Computed values

Compound  Space group  Functional  Result
NaAt·2H2O  P-1  r²SCAN shifted to the HSE06 gap+SOC  refractive index at 589 nm (at 14° from b) 1.77; refractive index at 589 nm (at 12° from a) 1.80; refractive index at 589 nm (nearly perpendicular to the ab plane) 1.82
SrMg2Bi2 intermetallic  P-3m1  r²SCAN+rVV10  elastic constant (C11) 75.2 GPa; elastic constant (C12) 23.2 GPa; elastic constant (C13) 20.2 GPa; elastic constant (C33) 67.1 GPa; elastic constant (C44) 28.3 GPa; elastic constant (C14) 5.8 GPa
Hf4GaC2Bi  P-6m2  r2SCAN meta-GGA  unscreened plasma energy of free electrons 4.49 eV; least unscreened plasma energy over polarisations 2.02 eV; lowest plasmon 18.85 eV; plasmonic quality −ε1/ε2 at 633 nm 0.07; sunlight absorbed by an opaque piece 42 %; daylight through a 10 nm film 29 %
Cr2Ge2O7  C2/m  r²SCAN+U  electron density of states mass 3.0 m_e; effective density of conduction states at 300 K 1.3e+20 per cm³; distance to the next conduction band of its spin 0.24 eV; hole mass 5.8 m_e; hole density of states mass 9.2 m_e; effective density of valence states at 300 K 7e+20 per cm³
Co4Ni15Zn intermetallic  P4/mmm  r2SCAN meta-GGA  mean Bader basin volume (Co) 10.3 Å³; mean Bader basin volume (Ni) 10.8 Å³; mean Bader basin volume (Zn) 10.4 Å³
Sm6Co2Ga  Immm  r2SCAN meta-GGA  nearest neighbours (Co–Co) 2.21 Å; nearest neighbours (Sm–Co) 2.75 Å; nearest neighbours (Sm–Ga) 3.06 Å
Mg3HfPt2 intermetallic  Pmc2_1  r2SCAN meta-GGA  reflectance (450 nm) 55 %; reflectance (550 nm) 59 %; reflectance (633 nm) 62 %; reflectance (650 nm) 63 %
LiNbSeS  P-3m1  r2SCAN meta-GGA  mean electron effective mass 0.65 electron masses